compound	system	functional	remark	shortest edge length of the pseudo-cubic unit cell [angstrom]	middle pseudocubic lattice parameter [angstrom]	length of the longest pseudocubic cell edge [angstrom]
non-polar orthorhombic (Pbcn) HfO2 with Ba on 3.12% of the cation sites and compensating vacancies on 1.56% of the O sites	stress-free, one quasi-random Hf31BaO63 cell	r²SCAN	not checked against measurements	4.923	5.241	5.738
Si-substituted HfO2 (monoclinic, P21/c) with a Si cation fraction of 6.25%	clamped to the polar phase's (111) plane at -2% biaxial strain, in its own lowest orientation, one quasi-random Hf30Si2O64 cell	r²SCAN	not checked against measurements; the monoclinic phase is strongly distorted	5.005	5.139	5.362